First-principles data

When a Hf atom (bonded to 4 Cl, and to 3 Co of the surface) of intact adsorbed HfCl4 on adsorbate-free Co (0001) facet (surface concentration Γ = 1.19 nm⁻²) is calculated with PBEsol ΔSCF on r2SCAN+rVV10 geometries (remark: its lab check passed, but had no case like this; its calibration, in a metal, may not carry over; about the mean of a spin-split line; less sure for a transition metal in a compound), the Hf 4f7/2 binding energy (referenced to the Fermi level, calibrated to one measured line) is 15.40 eV.
When a single Ru adatom on Cu(100) with a quarter monolayer of C is calculated with r2SCAN+rVV10 (remark: this method missed its lab check on metal adatoms; the adatom is metastable, as it's lower once it enters or rearranges the surface; the added element's arrangement is assumed), the ΔE_ads from the free atom (negative = exothermic) is -4.532 eV.
When the reaction O-H* + Hf(OtBu)4 → O-Hf(OtBu)3* + tBuOH (Hf(OtBu)4 = tetrakis(tert-butoxo)hafnium) at a full inhibitor layer of trimethoxy(propyl)silane (bound by Si(nPr)(OMe)3 + H* → SiC5H13O2* + CH4O; 2.5 per nm²) on a-HfO₂ with a surface OH coverage of 6.7 per nm² (A = 1.19 nm², P = 10 Pa) is calculated with transition-state theory on HSE06-D3(BJ)//r2SCAN+rVV10 (remark: not checked against measurements; crowded by its periodic images; from a constrained structure, not a true saddle; one patch of a glass that a learned potential made; the final products' energy is unknown; with estimated vibrations), the log10 of the site-normalized net reaction rate in s⁻¹ at 150 °C, with competing channels neglected is -52.2, the log10 of the site-normalized net reaction rate in s⁻¹ at 250 °C, with competing channels neglected is -43.8 and the log10 of the site-normalized net reaction rate in s⁻¹ at 350 °C, with competing channels neglected is -38.1.
We ran HSE06 on an Al interstitial (Alᵢ) in hexagonal gallium mononitride (in the q = +3 charge state) and found that its 4th to 6th shortest Al–Ga interatomic distance is 2.54 Å and its k_stretch(Al–Ga) for the 4th–6th nearest Ga is 6.7 eV/Å².